freestanding (100)-oriented brookite (Pbca) TiO2 film 2 cation layers thick, indexed on a 9.2 × 5.4 × 5.1 Å cell, bare by r2SCAN on r2SCAN+rVV10 geometries (remark: not checked against measurements; the film left that phase as it relaxed, and what it became depends on the search; these methods wrongly put other TiO2 phases below rutile) => total energy minus that of the bulk rutile (P42/mnm) phase 672.0 meV per cation